r2SCAN predicts that a S interstitial in Ta2N (ditantalum nitride) (space group P-31m) (most stable site, S takes a site of N and pushes that atom out, S next to 6 Ta and 1 N, host N displaced off the lattice sites) has a d_min(S-Ta) of 2.30 Å, a d_min(S-N) of 2.68 Å and an off-center displacement of S from the vacancy at the nearest ideal N site of 0.19 Å.